Calculated properties

We ran ωB97M-V//ωB97X-D3(BJ) on gaseous HNEt2 (name: diethylamine) and found that its N 2p contribution to the orbital from which the electron is removed in vertical ionisation is 70 %, its H 1s contribution to the orbital from which the electron is removed in vertical ionisation is 19 %, its C 2p contribution to the orbital from which the electron is removed in vertical ionisation is 5 %, its N 2s contribution to the orbital from which the electron is removed in vertical ionisation is 5 % and its RMS radius of the vertically ionized orbital is 1.4 Å.
We ran optB88-vdW//r2SCAN+rVV10 on the reaction Mo(PhEt)2 → Mo(PhEt)* + PhEt* (Mo(PhEt)2 = bis(ethylbenzene)molybdenum) on clean platinum (111) surface (in-plane cell area 1.07 nm²) (remark: r2SCAN+rVV10 missed its lab check on barriers; a structure isn't fully relaxed; from a constrained structure, not a true saddle; its electronic state is in doubt) and found that its energy of the transition state with respect to the separated reactants is -2.62 eV.
When Pt3 cluster on W(110) (no reaction with the surface) is calculated with r2SCAN+rVV10 (remark: this method missed its lab check), the energy of the heaped or upright form less the flat-lying form is 2.76 eV.
When Cu segregant at the Ti-terminated Al(111)/TiN(111) coincidence interface (substituting for Al 3.6 Å from the interface plane, one solute atom per 0.90 nm², matched at 13:12 surface cells, rotated by 16.1°, TiN strained by -1.7% and -1.7%) is calculated with r2SCAN (remark: not checked against measurements; an idealized interface, with no sites tried inside the TiN), the energy change on moving the solute from a substitutional site in bulk Al to the segregation site is -0.18 eV.